Calculated properties

We ran PW91 on a (11-20)-oriented surface of SnSi2 (P3m1) (H-capped slab of thickness 4.1 Å) and found that its electron affinity is 3.10 eV.